Q: What does collision theory for hard spheres 5 Å across give for the gas-phase reaction of ZrCl4 with Al(N(CH3)2)3 giving Zr(N(CH3)2)Cl3 and Al(N(CH3)2)2Cl by ligand exchange (remark: not checked against measurements; no saddle was found, and the real rate may be far lower; the pair may be trapped as a complex)?
A: The log10 of an upper bound on the rate constant in cm³ molecule⁻¹ s⁻¹ (100 °C, high-pressure limit) is -9.6, the log10 of an upper bound on the rate constant in cm³ molecule⁻¹ s⁻¹ (200 °C, high-pressure limit) is -9.6, the log10 of an upper bound on the rate constant in cm³ molecule⁻¹ s⁻¹ (300 °C, high-pressure limit) is -9.6 and the log10 of an upper bound on the rate constant in cm³ molecule⁻¹ s⁻¹ (400 °C, high-pressure limit) is -9.5.

Task: estimate the RPBE on rescaled r2SCAN geometries result for a free-standing 0.68 nm thick (112) film of NbAs in I41md (6 atomic layers, unlike faces with the top one Nb-terminated, with 3.2 O atoms/nm² adsorbed in an ordered layer on the top face, 300 K, current along [11-1]) (remark: not checked against measurements; functionals differ widely on its moments; another spin state competes).
Answer: ballistic conductance per width (Fermi level shifted by -0.2 eV) 1.40 G₀/nm, ballistic conductance per width (Fermi level shifted by -0.1 eV) 2.19 G₀/nm, ballistic conductance per width (Fermi level shifted by +0.1 eV) 2.19 G₀/nm and ballistic conductance per width (Fermi level shifted by +0.2 eV) 1.86 G₀/nm

Q: What does HSE06 give for Os_Zr in monoclinic ZrO2 (charge +1, spin 3/2, about C1 symmetry, nucleus: Zr with 7 O at 2.04 to 2.25 Å, 3.22 Å from the atom with the most spin)?
A: The net spin on the atom (in its Voronoi cell) is 0.003 electrons, the net s spin on the atom (in its PAW sphere) is 0.003 electrons and the net p spin on the atom (in its PAW sphere) is 0.001 electrons.

Q: What does a mean-field microkinetic model on r2SCAN+rVV10//rev-vdW-DF2 (worse than guessing on published processes) give for ABC-type thermal ALD of Ni on Ni(111) (A = Ni(acac)2, B = O2, C = CH3OH) (doses: 10 Pa for 2 s then 100 Pa for 10 s then 100 Pa for 10 s, with 5 s purges, acac: acetylacetonate) (remark: this model missed its lab check; the model has no sink for the precursor's carbon, so any that stays limits growth; saturation is unsure, as dense layers rebuild the surface; no growth of Ni, with solid C favoured; that may be false, as this functional puts deposition too far uphill)?
A: The net Ni growth per cycle (100 °C) is 0.042 atoms/nm².